First-principles data

K3Na2AuO2Te (P-4m2, No. 115), -1% (001) biaxial strain / RS-DDH+SOC / theoretical bandgap energy 3.4 eV
Al2O6BrCl (R3m, No. 160), in the unit cell of Tl2O6BrCl / r²SCAN0+SOC / theoretical bandgap energy 4.2 eV
TiOsFeAl (F-43m, No. 216), +2.4% (001) biaxial strain / OFR2 / theoretical bandgap energy 0.0 eV
SrZn4Sn (F-43m, No. 216) / AM05 / theoretical bandgap energy 0.0 eV
In2GaAl5N8 (Cm) / DFT-PBEsol / theoretical bandgap energy 1.9 eV
RhCu4Al7 (Cmm2), at 16 GPa / SCAN / theoretical bandgap energy 0.0 eV
NbRu2Al3 (P4/mmm), +2.25% shear strain between [001] and [100] / DFT-PBEsol / theoretical bandgap energy 0.0 eV
K4Au2PBi (Amm2, No. 38), [100] axis strained uniaxially by -2% / DFT-HSE06 / theoretical bandgap energy 1.5 eV
Ca2MoO5 (C2) / DFT-HSE06 / theoretical bandgap energy 4.5 eV
Y5CoLi4 (P4/mmm, No. 123) / DFT-PBEsol / theoretical bandgap energy 0.0 eV
Ba2Y2O5 (C2/m, No. 12) / DFT-HSE06 / theoretical bandgap energy 4.4 eV
MgMnSe2 (P-4m2, No. 115), pressure: 6 GPa / GW (G0W0 from HSE06) / theoretical bandgap energy 3.0 eV